Calculated properties

Q: What does r²SCAN+rVV10 give for NbFeB (#189)?
A: The net spin moment is 0.12 μB per atom.